{"formula": "Ti₂Ni", "sg": "I4/mcm, tetragonal", "experiment": "Ti2Ni (Fd-3m): formation enthalpy -83.68 kJ/mol, or -0.2891 eV/atom (298 K)", "xc": "PBEsol", "formation energy from the elements [eV/atom]": -0.28}
{"formula": "AlB₄As₅", "sg": "Fmm2, orthorhombic", "xc": "PBE+D3(BJ)", "formation energy from the elements [eV/atom]": 0.58}
{"formula": "Pb₂MgSeTe₂", "sg": "I4mm, tetragonal", "xc": "PBE", "formation energy from the elements [eV/atom]": -0.57}
{"formula": "Ag₃Bi₃AuSb", "sg": "Pmm2, orthorhombic", "xc": "PET-OMAD-S (machine-learned potential)", "formation energy from the elements [eV/atom]": 0.07}
{"formula": "MnCoB₂", "sg": "I4̄m2, tetragonal", "xc": "PBEsol", "formation energy from the elements [eV/atom]": -0.49}
{"formula": "BeGeAs₂", "sg": "R3m, rhombohedral", "xc": "MACE-MPA-0 (machine-learned potential)", "formation energy from the elements [eV/atom]": -0.13}
{"formula": "Ti₂NbVSi₄", "sg": "Pmm2, orthorhombic", "xc": "PET-OMat-S (machine-learned potential)", "formation energy from the elements [eV/atom]": -0.40}
{"formula": "TiMoCoNi", "sg": "F-43m", "xc": "PET-OMat-S (machine-learned potential)", "formation energy from the elements [eV/atom]": -0.05}
{"formula": "Pb₂Ge₅Si₅", "sg": "P3m1, trigonal", "xc": "PET-OMat-S (machine-learned potential)", "formation energy from the elements [eV/atom]": 0.20}
{"formula": "Hf₂GeO₃", "sg": "P6̄m2, hexagonal", "xc": "PBEsol", "formation energy from the elements [eV/atom]": -2.10}
{"formula": "Hf3Cu", "sg": "Pm-3m", "xc": "PBEsol", "formation energy from the elements [eV/atom]": 0.07}
{"formula": "TiTaNbN₃", "sg": "C2/m, monoclinic", "xc": "r2SCAN", "formation energy from the elements [eV/atom]": -1.41}